Simulation summary

Q: What does r2SCAN-L give for Ir replacing Co (Ir_Co) (8-fold site) in Al8Co3Cu2 (Cmmm, no. 65) (1 in every 6 substituted) (remark: doubtful: it includes the strain energy of another functional's geometry)?
A: The substitution energy is -1.12 eV.

Task: estimate the r2SCAN+rVV10 result for Al replacing Ni (Al_Ni) (next to 3 Cr and 9 Ni) in CrNi5 (P-62m, no. 189) (1 in every 30 substituted) (remark: doubtful: it includes the strain energy of another functional's geometry).
Answer: substitution energy -1.20 eV

Task: estimate the PBEsol result for Cd replacing Ga (Cd_Ga) (site 6 of 6) in AsGa3PSb (Pm, no. 6) (1 in every 12 substituted).
Answer: substitution energy 0.78 eV

Task: estimate the r2SCAN+rVV10 result for Cd substituting for Al (site 2 of 3) in ScGa3Al3N7 (Cm) (1 in 9).
Answer: substitution energy 5.79 eV